| Crystal | Symmetry | Case | Method | Remark | Result |
|---|---|---|---|---|---|
| T′-La2CuO4 | I4/mmm | Si substituting for O (6-fold site), 1 in 20 | DFT-HSE06 | doubtful: the cell's symmetry or starting geometry may have kept it from a lower structure | substitution energy 1.33 eV |
| TaWMo2Se8 | P-6m2 | hafnium incorporated on the molybdenum sublattice (Hf_Mo), 1 of 6 replaced | DFT-PBEsol | doubtful: it includes the strain energy of another functional's geometry | substitution energy -0.86 eV |
| VSeSH | Pm | - | r2SCAN+rVV10 | - | onset of strong absorption (10 per μm) 2.022 eV; reflectance at 589 nm 48.32 %; refractive index at 589 nm 5.458; extinction coefficient at 589 nm 0.737; refractive index at 193 nm 1.004; extinction coefficient at 193 nm 1.871 |
| NbIr2Rh | P4/mmm | Ta substituting for Nb, 12.5% Ta | DFT (LDA) | - | density of states within about 0.4 eV of the Fermi level 0.488 states/eV per atom |
| Ta2CN | P3m1 | (11-20) surface, 4.8 Å film | DFT (LDA) | doubtful: it includes the strain energy of another functional's geometry | surface energy 1.88 J/m2 |
| CoC4N2H8O4 | C2/m | - | r2SCAN+D3(BJ) | doubtful: two programs disagree under rVV10 | calculated band gap 1.46 eV |
| Ti2Rh4Ni2B | I4/mmm | (101) face, slab thickness = 8.8 Å | DFT-HSE06 | - | calculated band gap 0.00 eV |
| NbW5Mo2 | I4/mmm | neutral antisite niobium on the molybdenum sublattice (Nb_Mo), 32 atoms per supercell, pure elements as reference | DFT-PBEsol | - | formation energy -0.19 eV |
| LiNbTe2 | P63/mmc | titanium incorporated on the niobium sublattice (Ti_Nb), 1 of 8 replaced | DFT (LDA) | - | calculated widest gap near the Fermi level 0.411 eV; calculated gap between filled and empty levels 0.000 eV |
| Sc2Se2Te | Immm | bismuth incorporated on the tellurium sublattice (Bi_Te), 1 of 9 replaced | DFT-r2SCAN | - | net spin moment of the cell 1 μB; largest spin moment on one atom 0.400 μB |
| ScPtAl | Pnma | (001) face, slab thickness = 11.3 Å | SevenNet-l3i5 (machine-learned potential) | - | surface energy 1.24 J/m2 |
| TaRu3Al2 | P4/mmm | (110) surface, 6.5 Å film | HISS+SOC | doubtful | density of states within about 0.2 eV of the Fermi level 0.469 states/eV per atom |
| Ca2Au2PSb | P3m1 | - | PET-OMat-S (machine-learned potential) | - | lowest optical phonon at the zone centre (negative if imaginary) 45.07 cm⁻¹ |
| CaMg8Rh4 | C2/m | neutral antisite magnesium on the rhodium sublattice (Mg_Rh), 26-atom host supercell | DFT-HSE06 | - | density of states within about 0.4 eV of the Fermi level 0.334 states/eV per atom |
| K2CdO2 | Pbcn | (010) face, slab thickness = 9.2 Å | DFT-HSE06 | - | calculated smallest direct gap 2.122 eV |
| gamma-TiCu | P4/nmm | lithium incorporated on the copper sublattice (Li_Cu), 1 of 16 replaced | DFT-PBEsol | - | lattice constant a 3.073 Å; lattice constant c 5.871 Å; mean distance from the doped site to its 9 nearest neighbours 2.595 Å; change in volume per atom 0.322 % |
| Ti2ZnAl3 | P63/mmc | - | PET-OMAD-S (machine-learned potential) | - | volume 15.3 Å³/atom |
| In3PSb2 | Cm | (010) face, slab thickness = 6.7 Å | DFT-r2SCAN | - | ionization energy 4.85 eV |
| MgNi3B | Pm-3m | neutral Ni-on-Mg antisite, 35-atom cell, from the pure elements | AM05 | doubtful: it includes the strain energy of another functional's geometry | formation energy 1.71 eV |
| NiHfAs2 | Pnma | (001) face, slab thickness = 13.0 Å | PBEsol+DMFT | - | largest lasting moment of a d shell in the paramagnet 0.106 μB; largest instantaneous moment of a d shell 1.011 μB; mass enhancement of the quasiparticles 1.125 |
| CdI2-type SiS2 | - | freestanding sheet, number of layers: 2 | DFT-PBEsol | - | hole mass (harmonic mean over directions) 0.327 m_e |
| Cr3CoTe8 | C2/m | freestanding sheet, 1L | MACE-MPA-0 (machine-learned potential) | doubtful: it includes the strain energy of another functional's geometry | formation energy -0.17 eV/atom |
| NaGaSi | P63/mmc | (11-20) face, slab thickness = 6.1 Å | DFT-HSE06 | doubtful: so small a gap may close between the k-points | calculated band gap 0.05 eV |
| Ni5GeAs2 | Immm | - | DFT-PBEsol | - | volume 12.5 Å³/atom |
| AgAl5 | P-3m1 | (10-10) face, slab thickness = 5.0 Å | DFT-PBEsol | - | density of states within about 0.2 eV of the Fermi level 0.434 states/eV per atom |
| Sr3Pd7In2 | C2/m | neutral palladium vacancy (V_Pd) (6-fold site), 36-atom host supercell | DFT-r2SCAN | - | mean outward shift of the defect site's first shell of neighbours -0.001 Å; largest shift of a host atom 0.026 Å |
| Au6Ag2Zn3 | C2/m | (100) surface, 9.2 Å film | DFT-r2SCAN | - | work function 4.59 eV |
| MgBi2F12 | P-1 | chlorine incorporated on the fluorine sublattice (Cl_F) (site 4 of 6), 1 of 24 replaced | r2SCAN+D3(BJ) | - | substitution energy 2.36 eV |
| Y2ScIn3Se6 | C2/m | - | DFT-r2SCAN | - | formation energy -1.46 eV/atom |
| CaRhSn2 | Cmcm | (001) surface, 7.5 Å film | DFT (LDA) | - | calculated band gap 0.00 eV |
| Y6RhZn | C2/m | - | vdW-DF-C09 | - | density of states within about 0.4 eV of the Fermi level 1.280 states/eV per atom |
| Hf3TiP4 | P3m1 | (11-20) face, slab thickness = 5.4 Å | DFT-HSE06 | doubtful: it includes the strain energy of another functional's geometry | surface energy 1.81 J/m2 |